| Crystal | Case | Theory | Remark | Shortest O–Hf bond length [Å] | Longest O–Hf bond length [Å] |
|---|---|---|---|---|---|
| fluorinated m-HfO$_{2}$($\bar{1}$11) at a coverage of 18.3 F atoms nm⁻² | surface O atom (bonded to 3 Hf; 3.3 Å below the adsorbate-free surface's top heavy atom; one of 2 alike) beside intact adsorbed Zr(NMe2)4, θ = 0.76 nm⁻² | r2SCAN+rVV10 | the surface is metastable, as it has a lower form; a bond of the surface opens | 2.04 | 2.15 |